compound & space group & theory & average electron effective mass [m_e] \\
\hline
Co5Mn3O16 & Cm & r2SCAN+U & 26.00 \\
AgPS3 & P42/mnm & r2SCAN+rVV10 & 3.20 \\
FrAm(PO4)2 & C2/m & r2SCAN & 3.80 \\
Cs2HgBr4 & P21/c & r2SCAN+rVV10 & 0.65 \\
Rb2Mg3GeAs4 & C222 & r2SCAN+rVV10 & 0.44 \\
Zn2InCr3S8 & R-3m & r2SCAN & 0.93 \\
HgC12N6H8Cl2 & P-1 & r2SCAN+rVV10 & 3.20 \\
K2BaCdAs2 & Pmc21 & r2SCAN+rVV10 & 0.15 \\
γ-TeO2 & P212121 & r2SCAN & 0.72 \\
H2BOF3 & P21/c & r2SCAN+rVV10 & 0.62 \\
Na2Ag2NpTe4 & C2/m & r2SCAN+rVV10 & 4.00 \\
TlAlTe2 & I4/mcm & r2SCAN+rVV10 & 0.41 \\
C9H8Cl2O & P21/c & r2SCAN+rVV10 & 2.50 \\
ScVO4 & P21/c & r2SCAN & 1.30 \\
SbAsO4 & C2/c & r2SCAN & 0.89 \\
Cs2NbSeS2 & C2/m & r2SCAN+rVV10 & 1.70 \\
cubic K2SiH6 & - & r2SCAN & 0.45 \\
Rb5CuP2 & P63/mmc & r2SCAN+rVV10 & 0.30 \\
CsVCl3 & P63/mmc & r2SCAN+U+rVV10 & 5.20 \\
C4H9Li2MoNO9 & C2/m & r2SCAN+U+rVV10 & 30.00 \\
Ac2HgF8 & C2/m & r2SCAN & 0.87 \\
Ca2N2At & C2/c & r2SCAN & 1.40 \\
CrGeVO6 & P42nm & r2SCAN+U & 6.30 \\
LiEr2(SO4)2F3 & Pbcn & r2SCAN & 1.90 \\